Computed values

ordered Ba0.5Sr0.5Te2O6 (Amm2) by DFT-PBEsol (remark: doubtful: the cell and its end members may not have kept one structure) -> mixing enthalpy with respect to Cmcm BaTe2O6 and Cmcm SrTe2O6 1.056 meV atom⁻¹